DFT results

Calculations on 2H-SiC (space group P6₃mc) with PBEsol on HSE06 bands+SOC (remark: doubtful) yield a μe,ab (300 K) of 1400 cm2/V·s and an average electron mobility perpendicular to the stress at 300 K of 1400 cm2/V·s. Experiment gives SiC (6H, P63mc) an electron mobility of 400 cm²/(V s) (in the basal plane, 300 K, donor density 1e16 cm-3). Experiment gives SiC (phase not stated) an electron mobility of 1000 cm²/(V s). With PBEsol on HSE06 bands+SOC, we obtain for GaBP2 (space group P-4m2) (at 4 GPa) (remark: doubtful) a μe,ab (300 K) of 1142 cm2/V·s and a hole mobility along the c axis at 300 K of 974.3 cm2/V·s.